Simulation summary

reaction cyclo[C(CCH)CCHCHCH]* → cyclo[C(C)CCHCHCH]* + CH* on Ni/Si-terminated NiSi(111) by harmonic transition-state theory on r2SCAN+rVV10//rev-vdW-DF2 (remark: the same calculation in rev-vdW-DF2 missed its lab check on barriers; the surface itself rearranges; a much lower path may exist) -> log10 of the site-normalized backward rate constant in s⁻¹ at unit coverages, 300 °C -4.0
the reaction CF2O* → CFO* + F* on Co(0001) by harmonic transition-state theory on RPBE//rev-vdW-DF2 -> log10 of the site-normalized backward rate constant in s⁻¹ at unit coverages, 300 °C 1.9, log10 of the reactive sticking coefficient at 300 °C -9.0
the reaction MoO2I2* + Zn* → MoO2I* + ZnI* on Mo(110) by harmonic transition-state theory on r2SCAN+rVV10//rev-vdW-DF2 (remark: the same calculation in rev-vdW-DF2 missed its lab check on barriers; a bond is so stretched that an adsorbate may be little more than its pieces; the barrier may be too low, as DFT didn't follow the whole path) -> log10 of the site-normalized backward rate constant in s⁻¹ at unit coverages, 300 °C 2.8
surface reaction SiCl3I_ads → SiCl3_ads + I_ads on CoSi(100), Co/Si termination by harmonic transition-state theory on RPBE//rev-vdW-DF2 -> log10 of the site-normalized backward rate constant in s⁻¹ at unit coverages, 300 °C -0.7, log10 of the reactive sticking coefficient at 300 °C -7.2